SCAN+rVV10 predicts that GaLaZn3 (space group I4mm, tetragonal) has a calculated bandgap of 0.0 eV.

HSE06 gives Cd4SSeTe2 (space group P-42m, tetragonal) (+6.75% shear strain between [001] and [100]) a calculated bandgap of 1.2 eV.

r²SCAN gives ClLi (space group P63mc, hexagonal) a calculated bandgap of 6.8 eV. Measurements on ClLi (rock salt, Fm-3m) find a band gap of 9.4 eV (mostly low-temperature values).

WC gives GeN2PV4 (space group P-6m2, hexagonal) a calculated bandgap of 0.0 eV.

r2SCAN+rVV10 predicts that La2LiNbO6 (space group P21/c, monoclinic) has a calculated bandgap of 3.9 eV.

PBE0 gives In2O3 (space group C2/m, monoclinic) (+3% uniaxial strain along [100], other dimensions held) a calculated bandgap of 2.7 eV. As measured, unstrained In2O3 (bixbyite) has an optical gap of 3.7 eV (onset of strong direct absorption, not the fundamental gap, optical absorption).

HSE06 predicts that Gd3OZr (space group P-4m2, tetragonal) (-1.5% uniaxial strain along [001]) has a calculated bandgap of 0.0 eV.

HSE06 predicts that AlInPSb (space group P3m1, trigonal) has a calculated bandgap of 0.7 eV.

PBE0 gives ordered Ge0.75Si0.25C (space group P-6m2, hexagonal) a calculated bandgap of 2.9 eV.

ωB97X gives CdHgS3SeZn2 (space group Amm2, orthorhombic) (+1.5% biaxial strain in the (100) plane) a calculated bandgap of 5.9 eV.

PBEsol predicts that BaF6Si (space group Fm-3m, cubic) (+4.5% biaxial strain in the (001) plane) has a calculated bandgap of 6.7 eV.

HSE06 gives GaGd3O (space group Pm-3m, cubic) (remark: not the ground state) a calculated bandgap of 0.0 eV.